DFT results

At the r2SCAN+rVV10 level, perovskite NaNbO3 (stress-free, space group Cc) (remark: not checked against measurements; functionals give different space groups) shows a normalised weight w_O at the valence band edge of 0.98, a Nb character of the CBM of 0.85 and an O character of the CBM of 0.15.
At the ωB97X-D3(BJ) level, gaseous TiCl4(OH2)⁺ (doublet, cation of: aquatetrachlorotitanium) shows a stockholder (Hirshfeld) charge on Ti of 0.47 e, a least positive Hirshfeld partial charge among the chlorine atoms of -0.01 e, a maximum Hirshfeld partial charge among the Cl atoms of 0.12 e, a Hirshfeld charge on the aqua ligand of 0.34 e, an integrated spin density on the Ti atom (Hirshfeld partitioning) of 0.00 and a least positive Hirshfeld spin population of any chlorine atom of 0.00.
According to rev-vdW-DF2, SiHCl2(ads) → SiHCl(ads) + Cl(ads) on Si-terminated IrSi(011) (axes b < a < c) has a breaking Si-Cl bond distance at the TS of 2.35 Å, a TS imaginary mode frequency with a frozen slab (absolute value) of 63 cm⁻¹, a net atomic Bader charges summed over the adsorbate in the transition state of 0.16 e and a ZPE correction to the forward barrier of -0.01 eV.
According to transition-state theory on optB88-vdW//r2SCAN+rVV10, 3-hexyne adsorbed on clean (001) surface of C54-type TiSi2 (A = 1.57 nm² per cell) (remark: not checked against measurements; the adsorbed molecule has a nearly broken bond; the slab has a lower form) has an Arrhenius activation energy of molecular desorption at 250 °C of 2.71 eV, a lg(k_des/s⁻¹), molecular desorption, T = 150 °C of -12.3, a lg(k_des/s⁻¹), molecular desorption, T = 250 °C of -6.1, a lg(k_des/s⁻¹), molecular desorption, T = 350 °C of -2.0 and a lg(k_des/s⁻¹), molecular desorption, T = 450 °C of 1.0.
According to rev-vdW-DF2, an adlayer of atomic H on Al/Ir-terminated IrAl(110) (1.02 nm² cell) (remark: not checked against measurements) has a mean energy of formation per adsorbate from H2(g) at 1.0 per nm² of -0.62 eV, a mean energy of formation per adsorbate from H2(g) at 3.9 per nm² of -0.68 eV, a mean energy of formation per adsorbate from H2(g) at 5.9 per nm² of -0.66 eV, a mean energy of formation per adsorbate from H2(g) at 7.8 per nm² of -0.64 eV, a mean energy of formation per adsorbate from H2(g) at 11.7 per nm² of -0.60 eV and a mean energy of formation per adsorbate from H2(g) at 13.7 per nm² of -0.58 eV.
At the HSE06 ΔSCF level, the mean line of the regular Si atoms inside the Si in a stack of Si(001)–Si3N4 interface (remark: one small model of the interface) shows a binding-energy separation between the Si 2p core level and the VBM of Si (calibrated with one measured line) of 99.15 eV.
At the RPBE//rev-vdW-DF2 level, *SiBr3Cl → *SiBr3 + *Cl on TaSi2(10-12) (Si-terminated) (remark: not checked against measurements) shows a ΔE of reaction with adsorbates at infinite separation of -0.69 eV.
At the a collision-limit estimate on PBE0-D3(BJ) level, the gas-phase reaction [YH3]2 → 2 YH3 (remark: not checked against measurements) shows a maximum possible log10 k∞ at 200 °C, k∞ in s⁻¹ of -12.9, a maximum possible log10 k∞ at 300 °C, k∞ in s⁻¹ of -7.3 and a maximum possible log10 k∞ at 400 °C, k∞ in s⁻¹ of -3.3.
According to DD-PBE0 on HSE06 geometries, the Mo interstitial in m-HfO2 (charge +2, spin 1, about Ci symmetry, nucleus: Mo with 6 O at 2.05 to 2.37 Å and 2 Hf at 2.56 Å, part of the defect and with the most spin) (remark: not checked against measurements; the ground state is unsure) has a quadrupole coupling constant e²qQ/h of ⁹⁵Mo of -12.6 MHz.
According to GGA-PBEsol, randomly placed Ir atoms on Al sites in Al3Ir in P63/mmc (6.2 per 100 lattice sites, or 8% of the Al sites) (remark: the perfect host distorts too; many defects may have changed form on relaxing) has a g(EF), electronic density of states per atom at the Fermi level of 0.25 states/(eV atom).
At the DD-PBE0 on HSE06 geometries level, the C interstitial in monoclinic ZrO2 (charge -1, spin 1/2, about C1 symmetry, nucleus: O with 4 Zr at 2.13 to 2.34 Å, 2.62 Å from the atom with the most spin) (remark: this charge is never the stable one) shows a ¹⁷O isotropic hyperfine coupling constant of -4.75 MHz, an anisotropic part b of the ¹⁷O hyperfine interaction (A∥ = a_iso + 2b) of -3.00 MHz, a nuclear quadrupole coupling constant of ¹⁷O of -0.59 MHz and a spin density integrated over the atom's Voronoi cell of 0.020 electrons.
At the PBEsol on r2SCAN+rVV10 geometries level, a ferroelectric o-phase (Pca21) Hf0.5Zr0.5O2 (001) layer between two grounded W (110) contacts (8 cation layers thick, ordered alloy, bcc W strained to match the film, abrupt interfaces, single domain, polarization relative to cubic fluorite, 1/2 extra N per outermost cation at the top interface, P pointing away from that interface) (remark: not checked against measurements) shows an Ez in the film (+z along the out-of-plane polarization) of 0.5 MV/cm.
According to GGA-PBEsol, an anatase TiO2 supercell of 8 formula units with 4 Ti replaced by Sc and 2 O vacancies (lowest-energy config. found, stress = 0, SG C2/m, ideal anatase axes, a ≤ b, single domain, const. strain, T = 0 K) (remark: the same calculation in r2SCAN+rVV10 missed its lab check; the anatase cell is partly reconstructed) has a secant permittivity along c between ±1 MV/cm of 18.0, a P_ind along c (E = 1 MV/cm) of 1.50 μC cm⁻² and a stored energy density U under an electric field of 1 MV/cm along c of 0.75 J/cm³.
At the r2SCAN+rVV10 level, the 180° domain wall on (010) in polar orthorhombic (Pca21) Hf0.750Ti0.250O2 (tetragonal mode unchanged in sign across the wall, no offset between polar layers, one random occupation of a 216-site cell) shows an average length of the bonds formed by Hf within a ferroelectric domain of 2.087 Å, an average length of the bonds formed by Ti within a ferroelectric domain of 1.988 Å, a Hf mean bond length (domain wall) of 2.125 Å and a Ti mean bond length (domain wall) of 2.009 Å.
According to r2SCAN-D4//rev-vdW-DF2, solid Al(C2H6Se)Cl3 (C2H6Se has SMILES C[Se]C) (molecular crystal, space group Pbcm, 4 formula units per primitive cell) (remark: the same calculation in rev-vdW-DF2 missed its lab check on differences between like compounds) has a vibrationless sublimation energy Δ_subE at 0 K of 88.1 kJ mol⁻¹, a solid-to-gas enthalpy change at 298 K of 82.5 kJ mol⁻¹ and a D4 contribution to ΔE_sub (static) of 40.5 kJ mol⁻¹.
At the DD-PBE0 level, nitrogen substituting for oxygen in amorphous indium gallium oxide with In:Ga = 1:1 (3-fold O site, pre-defect bonds to In of 2.05/2.06/2.09 Å) (remark: a learned potential made the glass; not checked against measurements, and a related check on crystals missed; a single hole may be bound too weakly; one site in one model) shows a correlation energy U of -0.03 eV.